First-principles data

| compound | case | functional | remark | solution energy (taking up hexagonal La2O3 and HF and giving off monoclinic HfO2 and H2O) [eV per La] |
|---|---|---|---|---|
| polar o-phase (Pca21) HfO2 (001) film with 6 layers of metal ions and vacuum on both sides | polar axis c, 1×2 cell, with 2 × (OH⁻ added on the positive face and H⁺ added on the negative face), doped with 1 La for Hf and 1 F for O per 52 Å² cell, dopants in the middle layers | PBEsol on r2SCAN+rVV10 geometries | not checked against measurements | -0.906 |